Calculated properties

| compound | space group | case | method | cohesion energy [eV atom⁻¹] | experiment |
|---|---|---|---|---|---|
| O4PYb | I4_1/amd | - | r²SCAN | 5.87 | - |
| ClO8Pb2Se2V | P2_1 | - | r2SCAN+rVV10 | 4.42 | - |
| BaGd2ZnO5 | Pnma | - | r²SCAN | 5.95 | - |
| CSTi2 | P6_3/mmc | - | r2SCAN+rVV10 | 6.62 | - |
| X2-O5SiY2 | - | - | r²SCAN | 7.04 | - |
| GdNi | Cmcm | - | r²SCAN | 4.65 | - |
| Os | P63/mmc | - | r²SCAN | 8.04 | cohesive energy 188 kcal/mol (enthalpy of formation of gaseous atoms at 298 K) |
| C2LuNi | Amm2 | - | r²SCAN | 6.47 | - |
| cubic F2Sr | Fm-3m | - | r2SCAN+rVV10 | 5.52 | cohesive energy 5.28 eV per atom (heats of formation) |
| Na2Te | Fm-3m | on the r2SCAN+rVV10 structure | AFQMC | 2.67 | cohesive energy 2.52 eV per atom (heats of formation) |
| rhombohedral Bi2Te3 | - | on the r2SCAN+rVV10 structure | diffusion Monte Carlo | 2.67 | cohesive energy 2.34 eV per atom (heats of formation) |
| cubic O3Sc2 | - | - | r²SCAN | 7.16 | cohesive energy 7.07 eV per atom (heats of formation) |
| AlBr3 | P2_1/c | on the r2SCAN+rVV10 structure | diffusion Monte Carlo | 3.21 | cohesive energy 2.95 eV per atom (heats of formation) |
| CaO | - | on the r2SCAN structure | diffusion Monte Carlo | 5.53 | cohesive energy 5.505 eV per atom |
| Br6TeTl2 | P4/mnc | - | r²SCAN | 2.30 | - |
| 1T-S2Zr | - | - | r²SCAN | 5.66 | cohesive energy 5.98 eV per atom (heats of formation) |
| α-Mg3Sb2 | - | on the r2SCAN+rVV10 structure | AFQMC | 2.61 | - |
| layered perovskite O4RuSr2 | I4/mmm | - | r2SCAN+rVV10 | 5.55 | - |
| cristobalite-type BO4P | I-4 | - | r²SCAN | 5.97 | - |
| KO10V4 | Cmcm | - | r2SCAN+rVV10 | 5.86 | - |
| alpha-NbO2 | - | - | r²SCAN | 6.83 | cohesive energy 6.9272 eV per atom (tetragonal, 0 K) |
| C54 Si2Ti | - | - | r²SCAN | 5.19 | - |
| C2LaNi | Amm2 | - | r2SCAN+rVV10 | 6.50 | - |
| Ge3Zr5 | P6_3/mcm | - | r²SCAN | 5.89 | - |